Calculated properties

With PBEsol, we obtain for SnSi5Ge6 (Cm) a mean Ge–neighbor distance (4 nearest neighbors) of 2.446 Å.
Calculations on Sn2Ge3Si7 (Cm) with PBE yield a mean Ge–neighbor distance (4 nearest neighbors) of 2.488 Å.
With PBEsol, we obtain for Si₂GeC (Cm, No. 8) a mean Ge–neighbor distance (4 nearest neighbors) of 2.314 Å and a mean C–neighbor distance (4 nearest neighbors) of 1.985 Å.
With PBEsol, we obtain for Hf₂SiGeO₈ (Fmm2, No. 42) a mean Ge–neighbor distance (4 nearest neighbors) of 1.740 Å.
With r²SCAN+rVV10, we obtain for MgSn2Ge3O6 (Pmm2) a mean Ge–neighbor distance (4 nearest neighbors) of 2.074 Å.
Calculations on SnGeO₄ (Pc, No. 7) with r2SCAN yield a mean Ge–neighbor distance (4 nearest neighbors) of 1.748 Å.
With r2SCAN, we obtain for PbSi5GeC5 (Cm) a mean Ge–neighbor distance (4 nearest neighbors) of 2.241 Å and a mean C–neighbor distance (4 nearest neighbors) of 2.014 Å.
With PBEsol, we obtain for PtAuSn₆Ge₂ (P1, No. 1) a mean Ge–neighbor distance (4 nearest neighbors) of 2.771 Å.